Computed values

When the Al dopant occupying Si site 1 in layer 5 of an amorphous Ti₀.₃₃(Si,Ge)0.67 contact to Si₀.₅Ge₀.₅ (1 Ge and 3 Si nearest neighbors, sample 4) is calculated with a tunnelling model on HSE06 + SOC, the log base 10 of the area-specific contact resistance in Ω cm² is -9.38. When B_Ge on the film side of the a-Ti₀.₅₀(Si,Ge)0.50/Si₀.₅Ge₀.₅ contact (wide sample 3, site 3, neighbors: 4 Ti + 3 Si) is calculated with a tunnelling model on HSE06 + SOC, the log base 10 of the area-specific contact resistance in Ω cm² is -8.71. We ran a tunnelling model on r2SCAN (VASP, relaxed) on P for Si in plane 1 (site 6, with 4 Ti and 3 Si as neighbours) at a contact of amorphous Ti0.50Si0.50 on Si, wide sample 4 and found that its log base 10 of the area-specific contact resistance in Ω cm² is -9.33. We ran a tunnelling model on HSE06 + SOC on Ga for Si in plane 3 (site 1, with 4 Si as neighbours) at a contact of amorphous Ti0.50Si0.50 on Si, sample 2 and found that its log base 10 of the area-specific contact resistance in Ω cm² is -8.54.